Computed values

| compound | system | theory | remark | result |
|---|---|---|---|---|
| Mg at the bcc Mo Σ11 (332)[1-10] symmetric tilt boundary | Γ = 1/0.93 atoms/nm² | RPBE | the same calculation in r2SCAN missed its lab check | E_seg at the most favorable segregation site, relative to a substitutional site in bulk Mo (negative if bound) -0.28 eV |
| Ti at the coincidence-site interface formed by Mo(110) and wurtzite-type AlN(000-1) with N termination | one solute per 0.84 nm² of interface, lattice-matched at 6:5 surface cells with a 19.5° twist, mismatch strain of 1.4% and -0.6% taken up by AlN | RPBE | not checked against measurements; an idealized interface, with no sites tried inside the AlN | E_seg at the most favorable segregation site, relative to a substitutional site in bulk Mo (negative if bound) -0.56 eV |
| interfacial Cl at coincident Mo(110)/TiN(001) | substituting on the most open Mo site, one solute atom per 0.84 nm², matched at 12:10 surface cells, rotated by 26.2°, TiN strained by -1.9% and -4.1% | DFT (r2SCAN) | not checked against measurements; an idealized interface, with no sites tried inside the TiN | solute binding energy relative to a substitutional site in bulk Mo, negative if bound -2.69 eV |
| titanium segregated at the Mo(110)∥Ru(0001) coincidence interface | interface of 15:16 surface cells, lattices rotated 24.7° relative to each other, Ru strain components 3% and 0.9%, one Mo atom per 1.05 nm² replaced by the solute at 1.2 Å from the interface | DFT (r2SCAN) | not checked against measurements; an idealized interface, with no sites tried inside the Ru | solute binding energy relative to a substitutional site in bulk Mo, negative if bound -0.10 eV |
| W at the Mo(110)/α-quartz SiO2(0001) coincidence interface with O-terminated SiO2 | substituting on the most open Mo site, one solute atom per 1.19 nm², matched at 17:6 surface cells, rotated by 4.7°, SiO2 strained by -0.9% and -4.3% | DFT (r2SCAN) | not checked against measurements; an idealized interface, with no sites tried inside the SiO2; the partner has distorted | solute binding energy relative to a substitutional site in bulk Mo, negative if bound 0.05 eV |
| Mo(110)/BCC Ta(110) coincidence interface doped with Mn | area per solute 0.63 nm², surface cell ratio 9:8, relative rotation 19.5°, residual Ta strain 1.1% / 1.1% | DFT (r2SCAN) | not checked against measurements; an idealized interface, with no sites tried inside the Ta; an atom of the conductor has entered the other material | E_seg at the most favorable segregation site, relative to a substitutional site in bulk Mo (negative if bound) -0.21 eV |
| copper at the coincidence-lattice interface of molybdenum (110) with the tantalum-terminated (0001) face of WC-type TaN | one solute per 1.05 nm² of interface, lattice-matched at 15:14 surface cells with a 0.4° twist, mismatch strain of 1.4% and -0.7% taken up by TaN | DFT (PBEsol) | not checked against measurements; an idealized interface, with no sites tried inside the TaN | E_seg at the most favorable segregation site, relative to a substitutional site in bulk Mo (negative if bound) -0.34 eV |
| P at the coincidence interface of Mo(110) with β-Si3N4(0001) | one solute atom per 1.05 nm², matched at 15:2 surface cells, rotated by 19.5°, Si3N4 strained by 3.6% and 1.5% | RPBE | not checked against measurements; an idealized interface, with no sites tried inside the Si3N4 | E_seg at the most favorable segregation site, relative to a substitutional site in bulk Mo (negative if bound) -1.59 eV |
| W at the coincidence interface of Mo(110) with Si-terminated 3C-SiC(111) | substituting on the most compressed Mo site, one solute atom per 0.84 nm², matched at 6:5 surface cells, rotated by 19.5°, SiC strained by 2.3% and 0.2% | DFT (r2SCAN) | not checked against measurements; an idealized interface, with no sites tried inside the SiC | solute binding energy relative to a substitutional site in bulk Mo, negative if bound 0.04 eV |